DFT results

When aqueous [Ni(C2H8N2)3]²⁺ (octahedral, triplet, ligand bound by 6 amine N; ligand, in any protonation state: ethylenediamine) is calculated with B3LYP-D4/C-PCM with no outer waters, the bond length from Ni to the ligand's amine N is 2.148 Å.